Sc2Fe3Al (space group P63/mmc) by HSE06 hybrid DFT (remark: doubtful: it includes the strain energy of another functional's geometry) => formation energy -0.1 eV per atom
BiSb2Te3 (space group P-3m1, no. 164), Vac_Te (q = 0) center (next to 3 Bi and 3 Sb), calculated in a cell of 48 atoms by revPBE0 (remark: doubtful) => calculated widest gap near the Fermi level 0.470 eV, calculated gap between filled and empty levels 0.470 eV